DFT results

According to DFT (LDA), monoclinic Bi3SbSe2Te4 in Pm, No. 6 has an optical absorption threshold at 10 per micron of 1.107 eV, a 589 nm reflectivity of 67.18 %, a refractive index at 589 nm of 5.672, a refractive index at 193 nm of 1.424 and an extinction coefficient k at 193 nm of 1.056.